Computed values

Q: What does GFN1-xTB (tight binding) give for ordered Sn0.125Ge0.5625Si0.3125 (R3m, No. 160)?
A: The D(E) averaged from about 0.4 eV below to about 0.4 eV above EF is 0.110 states/eV per atom.

Q: What does vdW-DF3-opt1 give for Ta3VIr2 (Fmm2, No. 42)?
A: The D(E) averaged from about 0.2 eV below to about 0.2 eV above EF is 0.922 states/eV per atom.